Computed values

PBEsol ΔSCF on r²SCAN+rVV10 geometries predicts that an O atom (bonded to 2 Si of the surface) of reacted MoOCl4 (split into Cl4Mo (on H) and O (on Si)) on Si(100)-(2×1) with the dangling bond of every dimer atom saturated by one H (at a coverage of 0.85/nm²) (remark: not checked against measurements; other products may be lower) has an O 1s core-level shift (CLS) from the line of O bound to Mo in gas-phase MoOCl<sub>4</sub> of -3.05 eV.